Simulation summary

Crystal  Space group  Case  Method  Remark  Result
cubic Ir  Fm-3m  titanium diffusing by the vacancy mechanism, substitutional on the Ir site, paired with V_Ir  optB86b-vdW on r²SCAN geometries  not checked against measurements; a lower, disordered structure isn't counted  migration barrier in all three dimensions 2.58 eV; energy of the highest solute–vacancy exchange transition state above the lowest-energy solute–vacancy pair 1.68 eV; vacancy–solute binding energy, positive for attraction -0.12 eV
wz-CoO(0001) with 5.7 bridging OH nm⁻², as a model of the native oxide on cobalt  -  reaction C6H6N* + H* → aniline at a full inhibitor layer of aniline (bound by aniline + OH* → C6H6N* + H2O; 3.6 per nm²), 1.40 nm² supercell  optB88-vdW//r²SCAN+rVV10  r2SCAN+rVV10 missed its lab check on layers' densities and losses; other bonds change too; this method nearly closes the oxide's gap  reaction energy to the separated products 1.61 eV; desorption energy E_des of the gas-phase product 1.24 eV
cubic Os3Sn7  Im-3m  -  DFT (r2SCAN)  -  unit cell dimension a 9.429 Å
trigonal LiNbO3  -  aluminum dopant on a lithium site  DD-RSH-CAM  -  shortest Al–O separation, defect charge +2 1.91 Å; off-center distance of the Al dopant, charge state +2 0.19 Å; shortest Al–O separation, defect charge +1 1.91 Å; off-center distance of the Al dopant, charge state +1 0.22 Å
Pd single atom + V_Se(top) + V_Se(bottom), nearest pair, in free-standing 1T-PtSe2 monolayer  -  -  RPBE on r²SCAN+rVV10 geometries  not checked against measurements; leaving the opening costs more  out-of-plane migration barrier through the layer from the landing site 2.01 eV
gaseous Nb(NtBu)Br3  -  name: tribromo(tert-butylimido)niobium  binary-encounter-Bethe (BEB) theory on Hartree-Fock orbitals with an ωB97M-V threshold  not checked against measurements; Hartree-Fock's electronic state may differ from DFT's  total cross section for ionization by electron impact at 10 eV 0.0789 Å²; total cross section for ionization by electron impact at 12 eV 0.778 Å²; total cross section for ionization by electron impact at 15 eV 3.93 Å²; total cross section for ionization by electron impact at 20 eV 10.5 Å²; total cross section for ionization by electron impact at 30 eV 19.1 Å²; total cross section for ionization by electron impact at 50 eV 25.9 Å²
bare monoclinic HfO2(-111)  -  reaction HfCl3* → HfCl2* + Cl* (further dissociation; following HfCl4 → HfCl3* + Cl*; the grafted Hf is bonded to two O of the surface), 1.31 nm² cell  transition-state theory on r²SCAN+rVV10  not checked against measurements  decadic logarithm of the kinetic constant in 1/s from the starting configuration of the reaction path at 100 °C 4.7; decadic logarithm of the kinetic constant in 1/s from the starting configuration of the reaction path at 200 °C 6.2; decadic logarithm of the kinetic constant in 1/s from the starting configuration of the reaction path at 300 °C 7.3; decadic logarithm of the kinetic constant in 1/s from the starting configuration of the reaction path at 400 °C 8.0
reaction Pt(CH2CHCH2)2(g) + Si2H6(g) → Pt(CH2CHCH2)(SiH3)(g) + SiH3CH2CHCH2(g)  -  -  PW6B95-D3(BJ)//ωB97X-D3(BJ)  not checked against measurements  enthalpy of the singlet transition state for step 1 of 2 relative to the separated reactants at 298 K 37.4 kJ/mol
C  Fd-3m  interstitial C, charge -1, spin 1/2, about C2v symmetry, nucleus: C with 4 C at 1.56 to 1.58 Å, 2.56 Å from the atom with the most spin, mean of 2 alike  hybrid DFT (HSE06)  -  smallest-magnitude principal component of the carbon-13 HFC tensor 8.54 MHz; principal ¹³C hyperfine coupling constant of intermediate magnitude 8.88 MHz; principal ¹³C hyperfine coupling constant of largest magnitude 11.5 MHz; part of the ¹³C hyperfine constant a_iso due to core-electron spin polarization 0.43 MHz
amorphous In-Ga-Zn oxide (In:Ga:Zn = 1:3:6)  -  Ga atom (neighbours O at 1.79, 1.82, 1.86 and 1.89 Å; nearest metal Zn at 2.78 Å; 2.76 Å from the defect) at interstitial H (charge 0; as H on metal; nearest metals Zn at 1.8 Å, Ga at 2.8 Å, Zn at 2.9 Å, Zn at 3.0 Å and Zn at 3.2 Å)  DFT (r2SCAN)  a learned potential made the glass; the structure isn't a minimum in HSE06; this form is never the stable one in HSE06  s contribution to the local spin moment in the PAW sphere -0.001 electrons; p spin population ρp inside the atom's PAW sphere -0.002 electrons; net spin of d character in the atom's projector augmented-wave sphere -0.001 electrons
zinc-blende InP  F-43m  P on In's site, in its lowest form at each charge  hybrid DFT (HSE06)  -  ΔEf (q = +1, EF = E_VBM) at a hydrostatic volume change ΔV/V0 = -1.5% -68 meV; ΔEf (q = +1, EF = E_VBM) at a hydrostatic volume change ΔV/V0 = +1.5% 62 meV; formation energy shift for q = +1 at EF = EV under -2% in-plane biaxial strain on (001), energetically preferred orientation -30 meV; formation energy shift for q = +1 at EF = EV under +2% in-plane biaxial strain on (001), energetically preferred orientation 187 meV; change in defect formation energy at -1% strain under uniaxial stress along [110] for charge state +1, most favorable orientation, Fermi level at the VBM 3 meV; change in defect formation energy at +1% strain under uniaxial stress along [110] for charge state +1, most favorable orientation, Fermi level at the VBM 20 meV
trisilylamine adsorbed on bare α-Al2O3(0001)  -  molecularly adsorbed at 0.73 per nm²  r²SCAN+rVV10  at best metastable, as a reacted form is lower in r2SCAN+rVV10  sum of the net atomic Bader charges over the adsorbate 0.00 e; vacuum level shift upon adsorption -0.04 eV
single Cd adatom on a free-standing pristine 1H-WSe2 monolayer  -  -  rev-vdW-DF2 on r²SCAN+rVV10 geometries  not checked against measurements  out-of-plane migration barrier through the layer from the landing site 6.33 eV
polar orthorhombic (Pca21) HfO2 with Pb on 3.12% of the cation sites and compensating vacancies on 1.56% of the O sites  -  stress-free, one quasi-random Hf31PbO63 cell, single domain, axis 1 the long one and 3 along the polarization as counted from fluorite  DFT (LDA)  not checked against measurements  piezoelectric coefficient e33 -1.43 C/m2; piezoelectric coefficient e31 -1.29 C/m2; piezoelectric coefficient e32 -1.49 C/m2; piezoelectric coefficient e15 -0.16 C/m2; piezoelectric coefficient e24 0.68 C/m2
SiCl2F2* → SiClF2* + Cl* on the Si-terminated NiSi2(111) surface  -  -  harmonic transition-state theory on r²SCAN+rVV10//rev-vdW-DF2  the same calculation in rev-vdW-DF2 missed its lab check on barriers  log10 kf(200 °C) in s⁻¹ 4.4; log10 kf(300 °C) in s⁻¹ 5.8; log10 kf(400 °C) in s⁻¹ 6.7; log10(k_rev/s⁻¹) at 300 °C, per site at unit coverages -2.5; log10 of the reactive sticking coefficient at 300 °C -7.6
diffusion of subsurface H toward the Si-terminated CoSi2(111) surface  -  weakest-bound H_ads of 5 per cell (10.1 atoms nm⁻²), starting 2.58–5.16 Å below the surface and ending in the first 2.58 Å below it, both at minimum-energy sites, coadsorbates staying on the surface  RPBE on rescaled rev-vdW-DF2 geometries  not checked against measurements; the thin clean slab is slightly more stable with its upper planes slid  effective barrier for the overall process, ZPE not included 0.25 eV